First-principles data

the mean of r2SCAN and BEEF-vdW predicts that oxygen on Tc(0001) at +2% strain has an O chemisorption energy at 1/4 ML of -3.75 eV, an oxygen adsorption energy for the coverage step from 1/4 to 1/2 ML of -3.47 eV and a swap energy of the two topmost layers of the oxygen-covered surface of 0.00 eV atom⁻¹.
the mean of r2SCAN and BEEF-vdW predicts that oxygen on a monolayer of Al on Mg on Al(111) at +2% strain (remark: a layer is far from its own lattice) has an O chemisorption energy at 1/4 ML of -4.45 eV, an adsorption-induced work-function shift ΔΦ at θ = 1/4 ML of -0.04 eV and a swap energy of the two topmost layers of the oxygen-covered surface of 0.024 eV atom⁻¹.
r2SCAN (VASP, free layers: 2, k points: 12, layers: 4) predicts that O on Re(0001) under +0.5% strain has an O chemisorption energy at 1/4 ML of -3.76 eV and an adsorption-induced work-function shift ΔΦ at θ = 1/4 ML of 0.10 eV.
BEEF-vdW (VASP) predicts that O on V(110) under -3% strain has an O chemisorption energy at 1/4 ML of -4.87 eV and an oxygen adsorption energy for the coverage step from 1/4 to 1/2 ML of -4.02 eV.
BEEF-vdW (Quantum ESPRESSO, free layers: 3, k points: 12, layers: 6) gives O on Ta(110) under -2% strain an O chemisorption energy at 1/4 ML of -4.74 eV and an adsorption-induced work-function shift ΔΦ at θ = 1/4 ML of -0.12 eV.
the mean of r2SCAN and BEEF-vdW gives O adsorbed on monolayer Re on Mo(110) under -3% strain an O chemisorption energy at 1/4 ML of -3.22 eV, an oxygen adsorption energy for the coverage step from 1/4 to 1/2 ML of -3.03 eV and a swap energy of the two topmost layers of the oxygen-covered surface of -0.26 eV atom⁻¹.
the mean of r2SCAN and BEEF-vdW gives O adsorbed on a Cu/Ru/Cu(111) sandwich structure strained by +1% (remark: a layer is far from its own lattice) an O chemisorption energy at 1/4 ML of -2.29 eV, an oxygen adsorption energy for the coverage step from 1/4 to 1/2 ML of -0.14 eV and a swap energy of the two topmost layers of the oxygen-covered surface of -0.55 eV atom⁻¹.
r2SCAN (VASP, free layers: 2, k points: 12, layers: 4) gives O adsorbed on monolayer Tc on Pd(111) under +1.7% strain an O chemisorption energy at 1/4 ML of -4.22 eV and an oxygen adsorption energy for the coverage step from 1/4 to 1/2 ML of -3.70 eV.